barium platinum antimonide BaPtSb (P-6m2); r2SCAN+rVV10; shear modulus G: 25 GPa; Young modulus: 67 GPa
tungsten nickel phosphide WNi3P12 (R-3); r2SCAN; shear modulus G: 84 GPa; Young modulus: 207 GPa
Tm3B5O12 (Pmna); r2SCAN; shear modulus G: 125 GPa; Young modulus: 314 GPa
CdTe (Pnnm); r2SCAN+rVV10; shear modulus G: 12 GPa; Young modulus: 32 GPa [experimental value: CdTe (F-43m): shear modulus 14.2 GPa, Young's modulus 38.1 GPa (literature aggregate value)]
Bi2Ca4MgO6SiSr2 (Cmcm); r2SCAN; shear modulus G: 37 GPa; Young modulus: 92 GPa
lanthanum orthotantalate (LaTaO4) (Pna2_1); r2SCAN; shear modulus G: 70 GPa; Young modulus: 182 GPa
nickel cobalt oxide Ni9Co2O12 (C2/m); r2SCAN+U; shear modulus G: 105 GPa; Young modulus: 268 GPa
lanthanum manganese silicide La3MnSi5 (P-62c); r2SCAN; shear modulus G: 60 GPa; Young modulus: 145 GPa
intermetallic LaErPt4 (F-43m); PBEsol; shear modulus G: 78 GPa; Young modulus: 203 GPa
RaSnO3 (Pm-3m); r2SCAN; shear modulus G: 100 GPa; Young modulus: 245 GPa
InLiMgO6Te (Pna2_1); r2SCAN+rVV10; shear modulus G: 47 GPa; Young modulus: 126 GPa
AlCs4In3P8Si2 (P222); r2SCAN+rVV10; shear modulus G: 16 GPa; Young modulus: 40 GPa
Nb7C6 (R-3); r2SCAN; shear modulus G: 169 GPa; Young modulus: 414 GPa
LaMoO28Si8Y6 (P1); r2SCAN; shear modulus G: 58 GPa; Young modulus: 149 GPa
Be2GaPN4 (Pnma); r2SCAN; shear modulus G: 162 GPa; Young modulus: 391 GPa
sodium thallium indium selenide NaTlIn2Se4 (R-3m); r2SCAN+rVV10; shear modulus G: 26 GPa; Young modulus: 66 GPa